Computed values

SrLaMgNbO6 (Pc, monoclinic), spin polarisation off by r²SCAN → heat of formation -3.33 eV per atom
K3BiTe3 (P213, cubic) by r²SCAN+rVV10 → heat of formation -0.95 eV per atom
Li2CoW2O8 (P-1) by r²SCAN+U → heat of formation -2.19 eV per atom
MnIr4 (I4/m, tetragonal) by r²SCAN → heat of formation -0.19 eV per atom